Calculated properties

| Compound | Case | Functional | Remark | Calculated band gap (counting any defect levels) [eV] |
|---|---|---|---|---|
| polar orthorhombic (Pca21) Hf0.5Zr0.5O2 with La on 6.25% of the cation sites, compensating vacancies on 1.56% of the O sites and uncompensated vacancies on 3.12% of the O sites | stress-free, one quasi-random Hf15Zr15La2O61 cell | HSE06 on r2SCAN+rVV10 geometries | not checked against measurements | 1.11 |
| layered hexagonal (held flat) Al0.75Sc0.25N with Hf on 6.25% of the cation sites and compensating vacancies on 2.08% of the cation sites | clamped to the wurtzite phase's (0001) plane at +2% biaxial strain, one quasi-random Al32Sc12Hf3N48 cell | HSE06 on r2SCAN+rVV10 geometries | this method missed its lab check | 2.77 |